compound & space group & system & method & formation energy for EF in the middle of the band gap [eV] \\
\hline
alpha-quartz GeO2 & P3121 & Ga on Ge's site, in the growth that favours it most & r2SCAN with HSE06 band edges & 1.64 \\
KNdS2 & R-3m & interstitial K, in the growth that favours it most & r2SCAN+rVV10 with HSE06 band edges & 0.46 \\